DFT results

bare Pt(111), Zn atom (bonded to 3 Pt of the surface) of the adsorbed product of the step ZnEt* → Zn* + Et* (earlier: ZnEt2 dissociates at its bond to Et), coverage 0.94 per nm² | r2SCAN+rVV10 (remark: the program warned about the relaxation's electronic state; the product may have lower forms) | shortest bond length Zn-Pt (to the surface): 2.45 Å | longest bond length Zn-Pt (to the surface): 2.49 Å | height above the adsorbate-free surface's top heavy atom: 1.9 Å